DFT results

V3Cr2C2H4 (I4/mmm, #139), NSP calculation | DFT (PBE) | density: 5.57 g/cm³ | cohesive energy: 4.69 eV/atom | states at Fermi level: 0.66 per eV per atom
Pt3TbGe4 (C2/m, #12) | DFT (r2SCAN) | density: 11.98 g/cm³
Na3Os2O7 (I4/mmm) | DFT (r2SCAN) | density: 6.49 g/cm³ | energy above competing phases: 44 meV/atom | cohesive energy: 4.72 eV/atom | states at Fermi level: 0.47 per eV per atom
CrLa2O4 (I4/m, #87) | r2SCAN+U | density: 5.55 g/cm³ | energy above competing phases: 155 meV/atom
LiSrAs (P4/nmm) | DFT (PBE) | density: 3.97 g/cm³ | cohesive energy: 3.09 eV/atom
PdNa2H2 (I4/mmm, #139) | r2SCANh | density: 3.65 g/cm³
Th3Ge2 (P4/mbm) | DFT (r2SCAN) | density: 10.50 g/cm³ | energy above competing phases: -4 meV/atom | cohesive energy: 5.87 eV/atom | states at Fermi level: 0.83 per eV per atom; vs experiment: density = 10.48 g/cm³ (tetragonal)
AlBeMn2 (P4/mmm, #123) | DFT (r2SCAN) | density: 5.08 g/cm³ | energy above competing phases: 74 meV/atom | cohesive energy: 3.64 eV/atom | states at Fermi level: 0.54 per eV per atom
Rh4Mn2Se3S5 (R3m, #160) | DFT (r2SCAN) | density: 5.75 g/cm³ | energy above competing phases: 19 meV/atom | cohesive energy: 4.32 eV/atom
V2O2BrCl (R3) | DFT (PBE) | density: 3.60 g/cm³ | energy above competing phases: 151 meV/atom | cohesive energy: 4.91 eV/atom
PtO2 (I41/amd, #141), NSP calculation | r2SCAN+rVV10 | density: 10.16 g/cm³ | cohesive energy: 4.28 eV/atom | states at Fermi level: 0.325 per eV per atom; vs experiment: PtO2 (phase not stated): density = 10200 kg/m³ (298 K)
BiTeBr (P3m1, #156) | r2SCAN+rVV10 | density: 6.57 g/cm³ | energy above competing phases: -38 meV/atom | cohesive energy: 2.73 eV/atom; vs experiment: density = 6.65 g/cm³ (experimental density)